compound & symmetry & method & remark & result \\
\hline
Pb3SnS4 & Pm-3m & SevenNet-0 (machine-learned potential) & - & G_Hill 22.21 GPa; Young's modulus (Voigt–Reuss–Hill average) 58.04 GPa; Poisson's ratio from the Hill-averaged bulk and shear moduli 0.306; aggregate compressional wave velocity V_P 3.422 km/s; polycrystalline transverse sound velocity 1.808 km/s; Debye temperature Θ_D from the average sound velocity 201.7 K \\
Ca3GeS & Pm-3m & DFT-PBE & doubtful: differences from other cells or methods may come from unequal k-meshes, smearings or other settings & G_Hill 26.86 GPa; Young's modulus (Voigt–Reuss–Hill average) 65.29 GPa; elastic constant C11 103.0 GPa; elastic constant C12 5.80 GPa; elastic constant C44 17.65 GPa; Poisson's ratio from the Hill-averaged bulk and shear moduli 0.215 \\
TaIrCo2 & P4/mmm & PET-OMat-S (machine-learned potential) & - & G_Hill 154.9 GPa; Young's modulus (Voigt–Reuss–Hill average) 387.1 GPa; elastic constant C11 417.5 GPa; elastic constant C12 224.0 GPa; elastic constant C13 163.2 GPa; elastic constant C33 390.9 GPa \\
TaTiVC3 & I4mm & PET-OMAD-S (machine-learned potential) & - & G_Hill 174.6 GPa; Young's modulus (Voigt–Reuss–Hill average) 433.4 GPa; elastic constant C11 509.0 GPa; elastic constant C12 213.0 GPa; elastic constant C13 113.0 GPa; elastic constant C33 614.7 GPa \\
ZnBe3STe2Se & Cm & MACE-MPA-0+D3(BJ) (machine-learned potential) & - & G_Hill 36.01 GPa; Young's modulus (Voigt–Reuss–Hill average) 92.59 GPa; highest phonon frequency at q = 0 for the cell used in the calculation 551.4 cm^-1; mixing energy relative to Be3ZnSSe3 and Be3ZnSTe3 in the R3m structure 29.48 meV/atom \\
Cu2OSe & P-4m2 & MACE-MPA-0 (machine-learned potential) & - & G_Hill 9.17 GPa; Young's modulus (Voigt–Reuss–Hill average) 26.46 GPa; elastic constant C11 100.6 GPa; elastic constant C12 49.91 GPa; elastic constant C13 64.47 GPa; elastic constant C33 147.8 GPa \\
Ga5BiAl2O12 & R3 & SevenNet-l3i5 (machine-learned potential) & - & G_Hill 70.33 GPa; Young's modulus (Voigt–Reuss–Hill average) 185.0 GPa; elastic constant C11 306.8 GPa; elastic constant C12 149.7 GPa; elastic constant C13 93.17 GPa; elastic constant C33 242.0 GPa \\
InAl5N2P4 & Pm & MACE-MPA-0 (machine-learned potential) & - & G_Hill 42.34 GPa; Young's modulus (Voigt–Reuss–Hill average) 111.0 GPa; highest phonon frequency at q = 0 for the cell used in the calculation 615.3 cm^-1; mixing energy relative to In3NP2 and Al3NP2 in the Pm structure 21.45 meV/atom; Poisson's ratio from the Hill-averaged bulk and shear moduli 0.311; empirically estimated Vickers hardness 6.394 GPa \\
TaMo3 & Fm-3m & PET-MAD-S 1.6 (machine-learned potential) & - & G_Hill 88.21 GPa; Young's modulus (Voigt–Reuss–Hill average) 227.4 GPa; ΔE_mix vs. Im-3m Mo and Im-3m Ta -114.4 meV/atom; Poisson's ratio from the Hill-averaged bulk and shear moduli 0.289; aggregate compressional wave velocity V_P 4.970 km/s; polycrystalline transverse sound velocity 2.708 km/s \\
In4Sb3P & P-43m & MACE-MPA-0+D3(BJ) (machine-learned potential) & - & G_Hill 17.40 GPa; Young's modulus (Voigt–Reuss–Hill average) 46.59 GPa; highest phonon frequency at q = 0 for the cell used in the calculation 287.5 cm^-1; mixing energy relative to InSb and InP in the F-43m structure 15.94 meV/atom; Poisson's ratio from the Hill-averaged bulk and shear moduli 0.339; empirically estimated Vickers hardness 2.627 GPa \\
MoSeTe & R3m & SevenNet-0+D3(BJ) (machine-learned potential) & - & G_Hill 18.53 GPa; Young's modulus (Voigt–Reuss–Hill average) 49.78 GPa; elastic constant C11 115.4 GPa; elastic constant C12 68.01 GPa; elastic constant C13 21.36 GPa; elastic constant C33 65.75 GPa \\
FeTeO4F & C2/c & SevenNet-0 (machine-learned potential) & not the ground state & G_Hill 25.51 GPa; Young's modulus (Voigt–Reuss–Hill average) 64.24 GPa; Poisson's ratio from the Hill-averaged bulk and shear moduli 0.259; aggregate compressional wave velocity V_P 4.296 km/s; polycrystalline transverse sound velocity 2.450 km/s; Debye temperature Θ_D from the average sound velocity 329.6 K \\